First-principles data

Calculations on Se substituting for Sb in Sc2Ni2BiSb in R3m (25% Se) with r2SCAN yield a cell parameter a of 4.330 Å, a unit-cell edge length c of 21.23 Å, an average distance from the dopant site to its 4 nearest neighbors of 2.628 Å and a change in cell volume per atom of -1.159 %. Calculations on a neutral missing tellurium atom (site 3 of 6) in WMo3S2Te6 in Cm (24-atom cell, from the pure elements) with r2SCAN+rVV10 yield a defect formation energy of 3.1 eV. Calculations on calcium substituting for strontium in Sr2Pd3GaGe4 in C222 (1 in 6) with r2SCAN (remark: doubtful: it includes the strain energy of another functional's geometry) yield a substitution energy of 0.1 eV. With HSE06, we obtain for hydrogen substituting for oxygen (site 3 of 3) in magnesium selenate (MgSeO4) in Pnma (1 in 32) a substitution energy of 3.6 eV. With PBEsol, we obtain for a neutral missing arsenic atom in tin arsenide (SnAs) in I4mm (32-atom cell) a DOS within ~0.4 eV of EF of 0.357 states/eV per atom. With SCAN, we obtain for NbCr6Sn5Ge in P-6m2 a DOS within ~0.4 eV of EF of 0.977 states/eV per atom. With HISS, we obtain for the (110) surface of BaScAuS3 in Cmcm (7.6 Å film) a calculated bandgap energy of 3.0 eV. Calculations on Ge substituting for Al (site 3 of 3) in Au8Al3 in R-3c (1 in 12) with r2SCAN yield a substitution energy of 1.7 eV. With PBEsol+DMFT, we obtain for copper substituting for nickel (5-fold site) in Y2CoNi3As4 in C222 (1 in 9) a largest long-lived d-shell local moment in the paramagnetic state of 0.629 μ_B and a max. instantaneous d moment of 1.478 μ_B. Calculations on ruthenium substituting for aluminum in Zr3AlC2 MAX phase (1 in 6) with optB88-vdW (remark: doubtful: it includes the strain energy of another functional's geometry) yield a substitution energy of 1.1 eV. With PET-OMAD-S+D3(BJ) (machine-learned potential), we obtain for AlIn2GaTeSeS2 in Pm a bulk modulus of 41 GPa. Calculations on the (001) surface of WRh4Pt4 in I4/mmm (5.8 Å film) with PBEsol yield a calculated bandgap energy of 0.0 eV.